Task: estimate the MGGAC result for Na₂InBiBr₆ [R3] (remark: doubtful).
Answer: CBM effective mass 1.14 m₀

Task: estimate the PBEsol+D3(BJ) result for C6H4ClN3 [P-1] (remark: doubtful).
Answer: CBM effective mass 4.02 m₀

Q: What does hybrid DFT (HSE06) give for Na₂LiWO₃Br₃ [R3]?
A: The CBM effective mass is 1.42 m₀.

Task: estimate the DFT (r2SCAN) result for In₅Ga₂ScN₈ [P3m1].
Answer: CBM effective mass 0.12 m₀

Q: What does DFT-PBEsol give for Rb₂TeBr₂Cl₂I₂ [C2/m] (-1.5% uniaxial strain along [010]) (remark: doubtful)?
A: The CBM effective mass is 0.45 m₀.

Q: What does DFT-PBEsol give for ZnIn4P4S [R3m]?
A: The CBM effective mass is 0.06 m₀.

Q: What does hybrid DFT (HSE06) give for NiNa₂Mn₂O₆ [R3] (remark: doubtful)?
A: The CBM effective mass is 5.55 m₀.

Task: estimate the DFT (r2SCAN) result for CuInSi₂O₆ [R3] (-0.5% biaxial strain in the (0001) plane).
Answer: CBM effective mass 0.37 m₀

Q: What does DFT-PBEsol give for In₄SiO₈ [C2/m] (at 12 GPa)?
A: The CBM effective mass is 0.21 m₀.

Q: What does SG4 give for wolframite-type GaTaO4 [P2/c] (+1% biaxial strain in the (001) plane)?
A: The CBM effective mass is 0.90 m₀.

Q: What does PBEsol+D3(BJ) give for CO₂ [P4₂/mnm]?
A: The CBM effective mass is 0.73 m₀.

Q: What does DFT (r2SCAN) give for CdPb₂ZnO₄ [Imm2]?
A: The CBM effective mass is 0.31 m₀.